Simulation summary

At the DFT-r2SCAN level, an O atom (bonded to 1 Ga and 2 Zn; 2.52 Å from the defect) at interstitial H (charge -1; as a hydroxyl; nearest metals Zn at 2.3 Å, Zn at 2.4 Å, Ga at 2.5 Å, Ga at 2.6 Å and Zn at 2.7 Å) in amorphous phase of In-Ga-Zn-O with 2:3:1 cation stoichiometry (remark: such values missed their lab check; a learned potential made the glass; metals trap two of the electrons, and in HSE06 such forms are almost never as stable as charge +1) shows an oxygen-17 quadrupolar coupling C_Q of 5.42 MHz and an asymmetry η_Q of the quadrupole coupling tensor of 0.70.
At the HSE06 on r²SCAN geometries level, an O atom (bonded to 3 In and 1 Zn at 2.06 to 2.37 Å) in amorphous phase of In-Ga-Zn-O with 3:1:1 cation stoichiometry (sample 6, generated by quenching, no defect introduced) (remark: such values missed their lab check; a learned potential made the glass) shows an oxygen-17 quadrupolar coupling C_Q of 2.78 MHz.
At the HSE06 on r²SCAN geometries level, an O atom (bonded to 3 Ga; 3.50 Å from the defect) at an O vacancy (charge +2; the missing O was bonded to 2 In and 2 Ga; nearest metals Ga at 1.7 Å, Ga at 2.2 Å, In at 2.5 Å, In at 2.9 Å and Ga at 3.1 Å) in non-crystalline In-Ga oxide of metal composition In:Ga = 1:5 (remark: such values missed their lab check; a learned potential made the glass; includes a lasting rearrangement of the glass) shows an oxygen-17 quadrupolar coupling C_Q of 4.79 MHz.
At the HSE06 on r²SCAN geometries level, an O atom (bonded to 2 Ga and 1 Zn; 2.95 Å from the defect) at an O vacancy holding two H (charge +2; as one H on metal and a hydroxyl; the missing O was bonded to 1 Ga and 3 Zn; nearest metals Ga at 1.7 Å, Zn at 2.1 Å, Zn at 2.3 Å, Zn at 2.9 Å and Ga at 3.4 Å) in non-crystalline Ga-Zn oxide of metal composition Ga:Zn = 1:2 (remark: such values missed their lab check; a learned potential made the glass) shows an oxygen-17 quadrupolar coupling C_Q of 4.48 MHz.